First-principles data

[DFT (PBE)] Cr2S3 (chromium sulfide) in No. 70: maximum local magnetic moment = 2.61 μ_B, saturation magnetization = 0.00 T, energy of the lowest non-ferromagnetic order relative to the ferromagnetic state = -36 meV per magnetic atom [measured: Cr2S3 (β, R-3): ordered moment 1.36 μB (for Cr, 4.2 K, Cr II site)]
[r²SCAN+rVV10] TiZn in P4/mmm: maximum local magnetic moment = 0.73 μ_B, saturation magnetization = 0.00 T, Fermi-level spin polarization magnitude = 0.0 %, energy of the lowest non-ferromagnetic order relative to the ferromagnetic state = -4.8 meV per magnetic atom